crystal; case; functional; remark; mean energy of the lowest majority-spin Mo d level in the conduction band (above the valence band edge) [eV]; bottom of the lowest majority-spin Mo d level in the conduction band (above the valence band edge) [eV]; top of the lowest majority-spin Mo d level in the conduction band (above the valence band edge) [eV]; filling of the lowest majority-spin Mo d level in the conduction band [%]; share on Mo of the lowest majority-spin Mo d level in the conduction band [%]
Mo-substituted ZnO (P63mc, Zn-site dopant fraction 1.39%, dopant density 5.9×10²⁰ cm⁻³); periodic array of neutral dopants, at the undoped r2SCAN lattice, site symmetry 3m, no spin-orbit coupling; r²SCAN; not checked against measurements; 3.12; 2.95; 3.27; 0.0; 49